First-principles data

[r2SCAN] Li4UO5(101) surface (I4/m, no. 87), top layer Li, then O, from the bulk band edges: valence band maximum below the vacuum level = 5.25 eV
[HSE06] CaCoTe2O8(111) surface (Cmmm, no. 65), top layer a half layer of CoO2, then O, from the bulk band edges: valence band maximum below the vacuum level = 7.70 eV